Simulation summary

Task: estimate the DFT-PBEsol result for monoclinic BiFO3S(010) surface [P21/m, no. 11] (14.2 Å thick layer).
Answer: surface energy 0.3 J m⁻²

Q: What does AM05 give for monoclinic Co2Ni2Ru(100) surface [C2/m, no. 12] (7.2 Å thick layer) (remark: doubtful: it includes the strain energy of another functional's geometry)?
A: The surface energy is 3.0 J m⁻².

Q: What does DFT-PBEsol give for orthorhombic Mo2Ta2W(010) surface [Fmm2, no. 42] (9.1 Å thick layer)?
A: The surface energy is 3.0 J m⁻².

Task: estimate the r2SCAN+rVV10 result for cubic NiSb2(001) surface [Pa-3, no. 205] (12.4 Å thick layer).
Answer: surface energy 0.9 J m⁻²

Task: estimate the mBEEF result for the (010) surface of MgBe2Te3 [Cc] (6.3 Å film) (remark: doubtful: it includes the strain energy of another functional's geometry).
Answer: surface energy 0.4 J m⁻²

Task: estimate the DFT-PBEsol result for the (0001) surface of Ti3Nb2Al2 [R-3m] (20.0 Å film).
Answer: surface energy 2.6 J m⁻²

Q: What does MACE-MPA-0 (machine-learned potential) give for hexagonal AgGaSc(10-10) surface [P-62m, no. 189] (6.4 Å thick layer)?
A: The surface energy is 1.2 J m⁻².

Q: What does DFT (LDA) give for the (100) surface of CaCu2Al2 [P4/nmm] (4.1 Å film) (remark: doubtful: it includes the strain energy of another functional's geometry)?
A: The surface energy is 1.2 J m⁻².

Task: estimate the DFT-r2SCAN result for cubic NbSi(001) surface [P213, no. 198] (7.5 Å thick layer).
Answer: surface energy 2.0 J m⁻²

Task: estimate the MS0 result for rhombohedral CaNiSrZn(11-20) surface [R3m, no. 160] (8.3 Å thick layer) (remark: doubtful: it includes the strain energy of another functional's geometry).
Answer: surface energy 0.7 J m⁻²

Q: What does PET-OMAD-S (machine-learned potential) give for orthorhombic Mo3V3W2(010) surface [Immm, no. 71] (8.7 Å thick layer)?
A: The surface energy is 3.0 J m⁻².

Q: What does DFT-r2SCAN give for trigonal AlHf2MgNi4(11-20) surface [P-3m1, no. 164] (10.3 Å thick layer)?
A: The surface energy is 1.9 J m⁻².

Q: What does r2SCAN+SOC give for tetragonal HfMgSc2(110) surface [P4/mmm, no. 123] (11.3 Å thick layer) (remark: doubtful: it includes the strain energy of another functional's geometry)?
A: The surface energy is 1.3 J m⁻².

Q: What does DFT-r2SCAN give for monoclinic Al2Ga2PSb3(010) surface [Cm, no. 8] (6.3 Å thick layer)?
A: The surface energy is 0.7 J m⁻².

Q: What does GAM give for the (100) surface of ScCuB [Cmcm] (5.1 Å film) (remark: doubtful: it includes the strain energy of another functional's geometry)?
A: The surface energy is 2.2 J m⁻².

Task: estimate the DFT-PBEsol result for trigonal AlCuW(0001) surface [P3112, no. 151] (6.4 Å thick layer).
Answer: surface energy 1.8 J m⁻²

Q: What does r2SCAN+SOC give for the (001) surface of RhPt2Pd8 [C2/m] (5.9 Å film) (remark: doubtful: it includes the strain energy of another functional's geometry)?
A: The surface energy is 2.0 J m⁻².

Q: What does PET-OMat-S (machine-learned potential) give for monoclinic O8Sr3V2(100) surface [C2, no. 5] (4.4 Å thick layer)?
A: The surface energy is 0.7 J m⁻².

Task: estimate the r2SCAN+SOC result for cubic AgMgPtZr(110) surface [F-43m, no. 216] (9.3 Å thick layer) (remark: doubtful: it includes the strain energy of another functional's geometry).
Answer: surface energy 1.3 J m⁻²

Q: What does HSE12s+SOC give for the (110) surface of Ti2RuAu [P4/mmm] (8.6 Å film) (remark: doubtful: it includes the strain energy of another functional's geometry)?
A: The surface energy is 1.9 J m⁻².

Q: What does DFT-r2SCAN give for tetragonal Al5Cu4Ni(101) surface [P4/mmm, no. 123] (11.6 Å thick layer)?
A: The surface energy is 1.6 J m⁻².

Q: What does DFT-PBEsol give for rhombohedral Ag2Cl6MnPb(11-20) surface [R-3, no. 148] (13.3 Å thick layer)?
A: The surface energy is 0.2 J m⁻².

Q: What does SCAN+rVV10 give for the (10-10) surface of MgYNi2Si2 [P-3m1] (17.4 Å film) (remark: doubtful: it includes the strain energy of another functional's geometry)?
A: The surface energy is 2.2 J m⁻².

Q: What does DFT-HSE06 give for the (11-20) surface of Cd2ZnSe3 [P3m1] (8.4 Å film)?
A: The surface energy is 0.3 J m⁻².

Q: What does DFT (LDA) give for the (010) surface of Zr5In [Cmmm] (13.6 Å film) (remark: doubtful: it includes the strain energy of another functional's geometry)?
A: The surface energy is 1.9 J m⁻².

Q: What does AM05 give for the (11-20) surface of CaHfO3 [R-3] (8.3 Å film) (remark: doubtful: it includes the strain energy of another functional's geometry)?
A: The surface energy is 1.3 J m⁻².

Task: estimate the optPBE-vdW result for tetragonal CuNpOP(100) surface [P4/nmm, no. 129] (5.6 Å thick layer) (remark: doubtful: it includes the strain energy of another functional's geometry).
Answer: surface energy 1.5 J m⁻²

Task: estimate the optB88-vdW result for tetragonal Al2Co3W(101) surface [P4/mmm, no. 123] (7.9 Å thick layer) (remark: doubtful: it includes the strain energy of another functional's geometry).
Answer: surface energy 3.0 J m⁻²

Q: What does DFT-PBEsol give for hexagonal Ag2AlBa(10-10) surface [P63/mmc, no. 194] (7.9 Å thick layer)?
A: The surface energy is 1.0 J m⁻².

Task: estimate the DFT-PBEsol result for tetragonal As4BeCdSn2(100) surface [I-4, no. 82] (5.8 Å thick layer).
Answer: surface energy 0.7 J m⁻²

Task: estimate the HISS+SOC result for the (010) surface of Ge5S2Se2Te [Cm] (7.8 Å film) (remark: doubtful: it includes the strain energy of another functional's geometry).
Answer: surface energy 0.1 J m⁻²

Task: estimate the DFT (LDA) result for the (11-20) surface of SrYPt2P2 [P-3m1] (8.2 Å film) (remark: doubtful: it includes the strain energy of another functional's geometry).
Answer: surface energy 1.5 J m⁻²